With r2SCAN+rVV10 shifted to the HSE06 gap, we obtain for monoclinic Br₅CuTl (space group C2/c, No. 15) a refractive index at 589 nm of 2.29.
With r2SCAN+rVV10 shifted to the HSE06 gap, we obtain for CsI2 (space group C2/m) a refractive index at 589 nm of 2.99.
Calculations on Ca2Ag2F7 (space group C2/m) with r2SCAN shifted to the HSE06 gap yield a refractive index at 589 nm of 0.97.
Calculations on monoclinic Ag₃Cl₈Cu (space group C2/m, No. 12) with r2SCAN+rVV10 shifted to the HSE06 gap yield a refractive index at 589 nm of 0.93.
Calculations on monoclinic C₂₂H₁₈Br₄O₄ (space group C2/m, No. 12) with r2SCAN+rVV10 shifted to the HSE06 gap yield a refractive index at 589 nm of 2.33.
Calculations on trigonal BaO₆OsPb (space group P312, No. 149) with r2SCAN shifted to the HSE06 gap yield a refractive index at 589 nm of 0.96.
With r2SCAN+rVV10 shifted to the HSE06 gap, we obtain for monoclinic AuBr₃Rb (space group C2/m, No. 12) a refractive index at 589 nm of 1.81.
Calculations on orthorhombic Br₅ITl₂V (space group Imm2, No. 44) with r2SCAN+U+rVV10 shifted to the HSE06 gap yield a refractive index at 589 nm (along a) of 3.31, a refractive index at 589 nm (along b) of 2.81 and a refractive index at 589 nm (along c) of 2.49.
With r2SCAN+U shifted to the HSE06 gap, we obtain for monoclinic Cu₃O₄Ti (space group C2/m, No. 12) a refractive index at 589 nm (at 21° from a) of 2.57, a refractive index at 589 nm (at 38° from c) of 2.84 and a refractive index at 589 nm (along b) of 2.99.
Calculations on trigonal AgBaCuF₆ (space group P312, No. 149) with r2SCAN shifted to the HSE06 gap yield a refractive index at 589 nm of 0.75.
Calculations on tetragonal AuBr₆CuRb₂ (space group I4/mmm, No. 139) with r2SCAN+rVV10 shifted to the HSE06 gap yield a refractive index at 589 nm of 1.47.
With r2SCAN shifted to the HSE06 gap, we obtain for monoclinic F₈Rb₂Ru (space group C2/m, No. 12) a refractive index at 589 nm (at 20° from a) of 1.52 and a refractive index at 589 nm (at 43° from c) of 1.64.
With r2SCAN+rVV10 shifted to the HSE06 gap, we obtain for monoclinic CePuRb₂Se₄ (space group P2/m, No. 10) a refractive index at 589 nm (nearly perpendicular to the ab plane) of 2.10, a refractive index at 589 nm (along b) of 2.33 and a refractive index at 589 nm (at 4° from a) of 2.35.
Calculations on monoclinic BiCs₃F₇ (space group Cm, No. 8) with r2SCAN shifted to the HSE06 gap yield a refractive index at 589 nm (nearly perpendicular to the ab plane) of 1.55 and a refractive index at 589 nm (at 6° from a) of 1.58.
Calculations on UTiBr6 (space group C2/m) with r2SCAN+U+rVV10 shifted to the HSE06 gap yield a refractive index at 589 nm of 1.39.
With r2SCAN+U shifted to the HSE06 gap, we obtain for Ti2TaO6 (space group C2/m) a refractive index at 589 nm of 2.26.